1. Cd$_{5}$OS$_{4}$ (I$\bar{4}$m2, tetragonal): PBEsol bulk modulus K 68 GPa
2. Sc4Zr2Al2ON (I4/mmm), on the lattice of Sc4Zr2In2ON: PBEsol minimum optical phonon frequency ω$_{min}$ at the Γ point (imaginary modes negative) 83.15 cm^-1
3. CoMo (Pm-3m): HLE17 (remark: not the ground state; doubtful) mean Fermi velocity ⟨v$_{F}$⟩ 5.146 10⁵ m/s
4. CaZrBi2 (R-3m): HSE12s computed energy band gap 0.0 eV